Computed values

| compound | case | theory | remark | energy change from the isolated neutral site and gaseous HCl to the initial state [eV] | apparent reaction barrier measured from the isolated neutral site and gaseous HCl [eV] | final-state energy relative to the isolated neutral site and gas-phase HCl [eV] |
|---|---|---|---|---|---|---|
| unbroken Si–N bond near the interface of nitrided SiO2 on (001) silicon | 1.5 Å into the amorphous SiO2 from interface 1, total charge 0, reaction: Si-N + HCl → Si-Cl + H-N | HSE06 | one path at one site in one model; may include a change elsewhere in the stack; not checked against measurements | 1.02 | 3.84 | 1.49 |